DFT results

DFT (r2SCAN) gives fluorite-type SrCl2 (space group Fm-3m) a lattice parameter along the a axis of 6.994 Å, a density ρ of 3.078 g/cc, a mean nearest-neighbour distance of 3.028 Å and an avg. distance from Cl to its 4 NNs of 3.028 Å. Measurements on it find a = 6.977 Å (fluorite type) and a density of 3.052 g/cm³ (fluorite, 300 K, X-ray density). BEEF-vdW gives orthorhombic Na₂HgBr₃Cl (space group Amm2) an electron effective mass of 0.47 m0. DFT-PBEsol predicts that trigonal Mg₃ZnO₄ (space group P3m1) (remark: without LO-TO splitting) has an ω_max(Γ) of 639 1/cm. DFT (r2SCAN) gives orthorhombic Pt₅Cu (space group Amm2) a cell volume per atom of 14.8 Å³/atom. evGW0@r2SCAN gives trigonal GaSiIO₆ (space group P312) a calculated Eg (direct) of 2.765 eV. DFT (r2SCAN) gives monoclinic Sr₅MgSeS₅ (space group Cm) (remark: doubtful) an electron effective mass of 0.44 m0. hybrid DFT (HSE06) predicts that tetragonal ZrMoN (space group P4/nmm) (remark: without LO-TO splitting) has an ω_max(Γ) of 573 1/cm. DFT (r2SCAN) predicts that rhombohedral Cd₄HgSSe₄ (space group R3m) (under biaxial strain of +0.8% in the (0001) plane) (remark: without LO-TO splitting) has an ω_max(Γ) of 270 1/cm. PET-OMAD-S (machine-learned potential) predicts that rhombohedral Cd₇SeTe₆ (space group R3m) has a GH of 13.62 GPa, an E_VRH of 36.79 GPa, an elastic stiffness coefficient c11 of 62.64 GPa, an elastic stiffness coefficient c12 of 31.30 GPa, an elastic stiffness coefficient c13 of 28.00 GPa and an elastic stiffness coefficient c33 of 67.83 GPa. rVV10 gives triclinic HgHBr (space group P1) a cell volume per atom of 25.8 Å³/atom. PET-OMat-S (machine-learned potential) gives cubic Hf₃Zn (space group Pm3̄m) a lowest optical phonon frequency at Γ (imaginary shown as negative) of 119.5 1/cm. DFT (LDA) predicts that Ba3Mg2ZnCu6 (space group C2/m) has an enthalpy of formation of 0.00 eV/atom. DFT (r2SCAN) predicts that rhombohedral CdZn₄S₂Te₃ (space group R3m) (under biaxial strain of -1.6% in the (101̄0) plane) has a calculated band gap of 0.85 eV. DFT (r2SCAN) predicts that HfRu2Ga (space group P4/mmm) has a basal-plane ρλ of 12.87 10⁻¹⁶ Ω m² and a ρλ along the c-axis of 8.867 10⁻¹⁶ Ω m². DFT-PBEsol predicts that TaCuGe (space group P63/mmc) (on the lattice of ZrCuGe) has a DOS within ~0.2 eV of EF of 0.453 states/eV per atom, a ħω_p (directional average) of 3.264 eV, an in-plane Drude plasma frequency of 2.753 eV, a bare c-axis plasma frequency ωp,c of 4.097 eV, an orientation-averaged ρλ product of 18.61 10⁻¹⁶ Ω m² and a basal-plane ρλ of 23.86 10⁻¹⁶ Ω m². DFT (r2SCAN) gives orthorhombic LaBiGa₂O₆ (space group Imm2) a cell volume per atom of 11.8 Å³/atom.